Computed values

Formula  Space group  Functional  Spin stiffness D [meV Å²]  Exchange stiffness coefficient [pJ/m]
KMnTc2O8  P-3m1, no. 164  DFT (r2SCAN)  126  1.0
Ni6RuPt  P4/mmm, no. 123  DFT (r2SCAN)  676  21
LaNi2Pd3  P6/mmm  DFT (r2SCAN)  944  5.0
Cr2AlSi3  P4mm, no. 99  DFT (r2SCAN)  452  2.5
Hf6MnGe2  P-62m, no. 189  DFT (r2SCAN)  543  3.2
ScHfCo4  F-43m, no. 216  DFT (r2SCAN)  317  6.3
Y2Co3Si5  Ibam, no. 72  DFT (r2SCAN)  591  0.99
CaBiCr2O8  F222, no. 22  DFT (r2SCAN)  675  1.6
Cr2O3F  Imma, no. 74  DFT (r2SCAN)  153  5.1
Rb2BaAcF8  I-4m2, no. 119  DFT (r2SCAN)  325  0.53
SrMnNiP2  I-4m2  DFT (r2SCAN)  274  3.7
RbOs2O8  P-1, no. 2  DFT (r2SCAN)  132  0.30
Li4TaO5  I4/m, no. 87  DFT (r2SCAN)  620  2.8
Ba4SrFe3O12  Im-3m, no. 229  DFT (r2SCAN)  379  6.0
MgNi3C  Pm-3m  DFT (r2SCAN)  167  0.70
Sr3Ta2MoO9  P-3m1, no. 164  DFT (r2SCAN)  918  3.7